Calculated properties

Selenium substituting for oxygen in zincite (ZnO) (charge +1, spin 1/2, about C1 symmetry, nucleus: Zn with 3 O at 1.92 to 1.93 Å and 1 Se at 2.49 Å, 2.49 Å from the atom with the most spin) was studied in DFT-HSE06 (remark: the isotropic part lacks core polarization), where its principal component of A(⁶⁷Zn) with the smallest absolute value equals -25.7 MHz, its middle ⁶⁷Zn A-tensor principal value (ordered by magnitude) equals -47.3 MHz and its ⁶⁷Zn principal hyperfine coupling constant (largest in magnitude) equals -48.8 MHz. Within DFT-HSE06, Ir on Ga's site in InGaZnO4 (P2/m) (Ga and Zn ordered in rows, charge +3, spin 1/2, about Cs symmetry, nucleus: Zn with 4 O at 1.92 to 2.22 Å, 3.46 Å from the atom with the most spin, mean of 2 alike) (remark: the isotropic part lacks core polarization) is found to have a principal component of A(⁶⁷Zn) with the smallest absolute value of -0.97 MHz, a middle ⁶⁷Zn A-tensor principal value (ordered by magnitude) of -1.22 MHz and a ⁶⁷Zn principal hyperfine coupling constant (largest in magnitude) of -1.33 MHz.